Simulation summary

Q: What does r²SCAN give for H_i in a-In-Ga-Zn-O (In:Ga:Zn = 1:3:6) (defect of charge -1, H–Ga/Zn/Zn bond distances 1.60/1.96/2.06 Å, distance from H to the closest O atom 2.53 Å) (remark: a learned potential made the glass; this method's wavenumbers just missed their lab check)?
A: The highest harmonic vibrational frequency of H is 1754 cm-1 and the Bader atomic charge of H is -0.44 e.

Q: What does r²SCAN give for H_O in a-InZnO (In:Zn = 2:1) (charge: +1, H–In bonds: 1.80 Å and 2.12 Å, nearest O to H: 2.48 Å) (remark: a learned potential made the glass; this method's wavenumbers just missed their lab check)?
A: The highest harmonic vibrational frequency of H is 1468 cm-1 and the Bader atomic charge of H is -0.41 e.

Task: estimate the r²SCAN result for O-site H (H_O) in a low-density amorphous InGaZnO$_{4}$ model (5.24 g/cm³) (+1 charge state, H–Ga and H–Zn bond lengths 1.59 and 1.98 Å, shortest H···O distance 2.82 Å) (remark: a learned potential made the glass; this method's wavenumbers just missed their lab check).
Answer: highest harmonic vibrational frequency of H 1736 cm-1 and Bader atomic charge of H -0.43 e

Task: estimate the r²SCAN result for H interstitial in amorphous In-Zn-O (In:Zn = 1:5) (charge: -1, H–Zn bonds: 1.63 Å and 1.67 Å, nearest O to H: 2.56 Å) (remark: a learned potential made the glass; this method's wavenumbers just missed their lab check).
Answer: highest harmonic vibrational frequency of H 1598 cm-1 and Bader atomic charge of H -0.41 e